* gas-phase InF3 + Si2Cl6 silylation product complex before separation into In(SiCl3)F2 and SiCl3F, singlet: PBE0-D3(BJ)//ωB97X-D3(BJ) (remark: not checked against measurements) ΔH(298 K) relative to separated reactants -169.4 kJ mol⁻¹
* reactant complex (RC) for the ligand-exchange reaction Mo(CH2CHCH2)4 + AlH3 → MoH(CH2CHCH2)3 + AlH2(CH2CHCH2) in the gas phase, singlet: PBE0-D3(BJ)//ωB97X-D3(BJ) (remark: not checked against measurements) ΔH(298 K) relative to separated reactants -43.7 kJ mol⁻¹
* the reactant complex of the gas-phase protolysis GeCl3OH + H2O → GeCl2(OH)2 + HCl, singlet: PBE0-D3(BJ)//ωB97X-D3(BJ) (remark: not checked against measurements) ΔH(298 K) relative to separated reactants -29.7 kJ mol⁻¹
* reactant complex of the gas-phase ligand exchange Al(CH3CH(CH3)O)(CH3)2 + SiCl(CH3)3 → Al(CH3)2Cl + Si(CH3)3(OCH(CH3)2), singlet: r2SCAN-D4//ωB97X-D3(BJ) (remark: not checked against measurements) ΔH(298 K) relative to separated reactants -39.5 kJ mol⁻¹
* reactant complex of the gas-phase silylation Ni(acac)2 + SiH2Cl2 → Ni(SiHCl2)(acac) + Hacac, triplet; Hacac: acetylacetone (enol), acac: acetylacetonate: PW6B95-D3(BJ)//ωB97X-D3(BJ) (ωB97X-V for some structures) (remark: not checked against measurements; a ground state's spin is unsure) ΔH(298 K) relative to separated reactants -32.4 kJ mol⁻¹
* reactant complex of the gas-phase insertion TaH3Cp2 + GeH2 → TaH2(GeH3)Cp2, singlet: ωB97M-V//ωB97X-D3(BJ) (remark: not checked against measurements) ΔH(298 K) relative to separated reactants -89.9 kJ mol⁻¹
* reactant complex of the gas-phase abstraction Rh(EtCp)(cod) + H → Rh(cyclo[CH2CH2CHCHCH2CHCHCH])(EtCp) + H2, doublet; cod: 1,5-cyclooctadiene: PW6B95-D3(BJ)//ωB97X-D3(BJ) (remark: not checked against measurements) ΔH(298 K) relative to separated reactants -0.8 kJ mol⁻¹
* product complex for the gas-phase ligand-exchange reaction Co(CH2CHCH2)(CO)3 + SiH2I2 → CoI(CO)3 + SiH2ICH2CHCH2, singlet: ωB97M-V//ωB97X-D3(BJ) (remark: not checked against measurements) ΔH(298 K) relative to separated reactants -36.4 kJ mol⁻¹
* the reactant complex of the gas-phase ligand exchange YCp3 + Al(CH3)3 → Y(CH3)Cp2 + Al(CH3)2Cp, singlet: PBE0-D3(BJ)//ωB97X-D3(BJ) (remark: not checked against measurements) ΔH(298 K) relative to separated reactants -43.2 kJ mol⁻¹
* product complex of the gas-phase abstraction Cu(P(CH3)3)Cp + O → Cu(P(CH2)(CH3)2)Cp + OH, triplet: PBE0-D3(BJ)//ωB97X-D3(BJ) (remark: not checked against measurements) ΔH(298 K) relative to separated reactants -177.5 kJ mol⁻¹
* product complex of the gas-phase abstraction Ir(Me-amd)(CO)2 + O → Ir(CH3NC(CH2)NCH3)(CO)2 + OH, triplet; Me-amd: N,N'-dimethylacetamidinate: r2SCAN-D4//ωB97X-D3(BJ) (remark: not checked against measurements) ΔH(298 K) relative to separated reactants -181.6 kJ mol⁻¹
* pre-reactive complex for the protonolysis reaction Ta(CH3)3Cl2 + HCl → Ta(CH3)2Cl3 + CH4 in the gas phase, singlet: PBE0-D3(BJ)//ωB97X-D3(BJ) (remark: not checked against measurements) ΔH(298 K) relative to separated reactants -12.2 kJ mol⁻¹
* the reactant complex of the gas-phase protolysis NiCl2 + HN(CH3)2 → Ni(N(CH3)2)Cl + HCl, triplet: r2SCAN-D4//ωB97X-D3(BJ) (remark: not checked against measurements) ΔH(298 K) relative to separated reactants -143.9 kJ mol⁻¹
* reactant complex (RC) for the ligand-exchange reaction Ti(C2H5)2F2 + Zn(C2H5)2 → Ti(C2H5)3F + Zn(C2H5)F in the gas phase, singlet: PW6B95-D3(BJ)//ωB97X-D3(BJ) (remark: not checked against measurements) ΔH(298 K) relative to separated reactants -25.2 kJ mol⁻¹
* an intermediate of the gas-phase protolysis IrF6 + PH3 → Ir(PH2)F5 + HF, quartet, whose only reacting bonds are the old Ir-F and the new H-F: ωB97M-V//ωB97X-D3(BJ) (remark: not checked against measurements; strong spin-orbit coupling is left out) ΔH(298 K) relative to separated reactants -48.5 kJ mol⁻¹
* reactant complex (RC) for the ligand-exchange reaction InCl3 + BBr3 → InBrCl2 + BBr2Cl in the gas phase, singlet: PW6B95-D3(BJ)//ωB97X-D3(BJ) (remark: not checked against measurements) ΔH(298 K) relative to separated reactants -30.9 kJ mol⁻¹
* pre-reactive complex for the protonolysis reaction HfI4 + PH3 → Hf(PH2)I3 + HI in the gas phase, singlet: PBE0-D3(BJ)//ωB97X-D3(BJ) (remark: not checked against measurements) ΔH(298 K) relative to separated reactants -55.7 kJ mol⁻¹
* the reactant complex of the gas-phase oxidative addition Rh(acac)(cod) + CH3OH → RhH(CH3O)(acac)(cod), singlet; acac: acetylacetonate, cod: 1,5-cyclooctadiene: r2SCAN-D4//ωB97X-D3(BJ) (remark: not checked against measurements) ΔH(298 K) relative to separated reactants -28.0 kJ mol⁻¹
* gas-phase HfF4 + Si2Cl6 silylation product complex before separation into Hf(SiCl3)F3 and SiCl3F, singlet: ωB97M-V//ωB97X-D3(BJ) (remark: not checked against measurements) ΔH(298 K) relative to separated reactants 26.6 kJ mol⁻¹
* the reactant complex of the gas-phase addition MoO2(acac)2 + BH3 → MoH(O)(BH2O)(acac)2, singlet; acac: acetylacetonate: PBE0-D3(BJ)//ωB97X-D3(BJ) (remark: not checked against measurements) ΔH(298 K) relative to separated reactants -92.9 kJ mol⁻¹
* post-reaction complex of the gas-phase protolysis GaHF2 + H2 → GaH2F + HF, singlet: PW6B95-D3(BJ)//ωB97X-D3(BJ) (remark: not checked against measurements) ΔH(298 K) relative to separated reactants 32.7 kJ mol⁻¹
* post-reaction complex of the gas-phase protolysis Si(OCH3)3(OH) + H2O → Si(OCH3)2(OH)2 + CH3OH, singlet: PW6B95-D3(BJ)//ωB97X-D3(BJ) (remark: not checked against measurements) ΔH(298 K) relative to separated reactants -28.6 kJ mol⁻¹
* product complex for the gas-phase ligand-exchange reaction WF6 + Ga(CH3)3 → W(CH3)F5 + Ga(CH3)2F, singlet: PW6B95-D3(BJ)//ωB97X-D3(BJ) (remark: not checked against measurements) ΔH(298 K) relative to separated reactants -75.2 kJ mol⁻¹
* intermediate of the gas-phase ligand exchange Sc(Me-amd)Cp2 + Si2H6 → ScHCp2 + CH3NC(CH3)N(CH3)SiH2SiH3, singlet, with both the old and the new bonds; Me-amd: N,N'-dimethylacetamidinate: PW6B95-D3(BJ)//ωB97X-D3(BJ) (remark: not checked against measurements) ΔH(298 K) relative to separated reactants 32.5 kJ mol⁻¹
* product complex of the gas-phase protolysis Sc(N(CH3)2)3 + HCOOH → Sc(N(CH3)2)2(HCOO) + HN(CH3)2, singlet: r2SCAN-D4//ωB97X-D3(BJ) (remark: not checked against measurements) ΔH(298 K) relative to separated reactants -269.7 kJ mol⁻¹
* post-reaction complex of the gas-phase protolysis RuHCl(CO)3 + H2 → RuH2(CO)3 + HCl, singlet: r2SCAN-D4//ωB97X-D3(BJ) (remark: not checked against measurements) ΔH(298 K) relative to separated reactants 34.0 kJ mol⁻¹
* Al(CH3)2Cl···NH2 pre-reaction complex for gas-phase abstraction leading to Al(CH2)(CH3)Cl + NH3, doublet: ωB97M-V//ωB97X-D3(BJ) (remark: not checked against measurements) ΔH(298 K) relative to separated reactants -126.1 kJ mol⁻¹
* GaF3···GeH3 pre-reaction complex for gas-phase abstraction leading to GaF2 + GeH3F, doublet: PBE0-D3(BJ)//ωB97X-D3(BJ) (remark: not checked against measurements) ΔH(298 K) relative to separated reactants -50.9 kJ mol⁻¹
* reactant complex of the gas-phase ligand exchange SiH(N(CH3)2)3 + Zn(C2H5)2 → Si(CH2CH3)(N(CH3)2)3 + ZnH(C2H5), singlet: ωB97M-V//ωB97X-D3(BJ) (remark: not checked against measurements) ΔH(298 K) relative to separated reactants -36.0 kJ mol⁻¹
* CrO2Cl2···CH3 pre-reaction complex for gas-phase abstraction leading to CrO2Cl + CH3Cl, doublet: PBE0-D3(BJ)//ωB97X-D3(BJ) (remark: not checked against measurements) ΔH(298 K) relative to separated reactants -0.5 kJ mol⁻¹
* reactant complex of the gas-phase addition Mo((CH3)3CN)2(N(CH3)2)2 + N2H4 → Mo((CH3)3CNH)((CH3)3CN)(N(CH3)2)2(NH2NH), singlet: ωB97M-V//ωB97X-D3(BJ) (remark: not checked against measurements) ΔH(298 K) relative to separated reactants -24.7 kJ mol⁻¹
* product complex for the gas-phase ligand-exchange reaction WBr5 + AlCl3 → WBr4Cl + AlBrCl2, doublet: ωB97M-V//ωB97X-D3(BJ) (remark: not checked against measurements; strong spin-orbit coupling is left out) ΔH(298 K) relative to separated reactants -101.0 kJ mol⁻¹